Computed values

Crystal; Symmetry; Method; Result
monoclinic NaCa2MnCl8; P2/m, #10; r2SCAN+U+rVV10; "Mn 3d orbital occupancy per atom 5.0; centre of gravity of the occupied Mn 3d states with respect to the top of the valence band -3.51 eV; Cl 3p orbital occupancy per atom 5.7; centre of gravity of the occupied Cl 3p states with respect to the top of the valence band -1.40 eV"
La8CoAg2; C2/m; r²SCAN; "Ag 4d orbital occupancy per atom 9.7; band center ε_4d − E_F of occupied Ag states -5.12 eV"
PuCl2F2; Cmmm; r2SCAN+rVV10; "Pu 6d orbital occupancy per atom 1.3; centre of gravity of the occupied Pu 6d states with respect to the top of the valence band -3.50 eV; Pu 5f orbital occupancy per atom 4.9; centre of gravity of the occupied Pu 5f states with respect to the top of the valence band -0.94 eV; Cl 3p orbital occupancy per atom 5.2; centre of gravity of the occupied Cl 3p states with respect to the top of the valence band -2.09 eV"
triclinic Ga23O27N5; P1, #1; r²SCAN; "N 2p orbital occupancy per atom 4.3; centre of gravity of the occupied N 2p states with respect to the top of the valence band -2.63 eV"
tetragonal TaPt12Al3; P4/mmm, #123; r²SCAN; "Ta 5d orbital occupancy per atom 3.8; band center ε_5d − E_F of occupied Ta states -4.26 eV; Pt 5d orbital occupancy per atom 8.9; band center ε_5d − E_F of occupied Pt states -3.77 eV; Al 3p orbital occupancy per atom 2.1; band center ε_3p − E_F of occupied Al states -5.04 eV"
orthorhombic Ti5VN3; Cmmm, #65; r²SCAN; "Ti 3d orbital occupancy per atom 2.8; band center ε_3d − E_F of occupied Ti states -2.17 eV; V 3d orbital occupancy per atom 3.8; band center ε_3d − E_F of occupied V states -1.98 eV; N 2p orbital occupancy per atom 4.1; band center ε_2p − E_F of occupied N states -5.53 eV"
trigonal Ta2WTe2Se4; P3m1, #156; r2SCAN+rVV10; "Ta 5d orbital occupancy per atom 3.8; W 5d orbital occupancy per atom 5.2; band center ε_5d − E_F of occupied W states -2.32 eV; Te 5s orbital occupancy per atom 1.8; band center ε_5s − E_F of occupied Te states -11.23 eV; Te 5p orbital occupancy per atom 4.1"
monoclinic Ca3PtSn3; C2/m, #12; r²SCAN; "Pt 5d orbital occupancy per atom 9.2; band center ε_5d − E_F of occupied Pt states -3.25 eV; Sn 5s orbital occupancy per atom 1.6; band center ε_5s − E_F of occupied Sn states -7.43 eV; Sn 5p orbital occupancy per atom 3.5; band center ε_5p − E_F of occupied Sn states -2.29 eV"
cubic BaPd4Bi12; Im-3, #204; r2SCAN+rVV10; "Bi 6p orbital occupancy per atom 3.2; band center ε_6p − E_F of occupied Bi states -2.89 eV"
LaMg2GeSi; I4mm; r²SCAN; "La 5d orbital occupancy per atom 2.4; band center ε_5d − E_F of occupied La states -2.15 eV; La 4f orbital occupancy per atom 0.2; band center ε_4f − E_F of occupied La states -1.43 eV; Ge 4s orbital occupancy per atom 1.5; band center ε_4s − E_F of occupied Ge states -8.71 eV"
cubic NbMnRuSn; F-43m, #216; r²SCAN; "Sn 5s orbital occupancy per atom 1.3; band center ε_5s − E_F of occupied Sn states -9.19 eV; Sn 5p orbital occupancy per atom 3.0; band center ε_5p − E_F of occupied Sn states -4.30 eV"
hexagonal TiVC2; P6_3/mmc, #194; r²SCAN; "Ti 3d orbital occupancy per atom 2.8; V 3d orbital occupancy per atom 3.8; band center ε_3d − E_F of occupied V states -3.03 eV; C 2p orbital occupancy per atom 3.3; band center ε_2p − E_F of occupied C states -3.79 eV"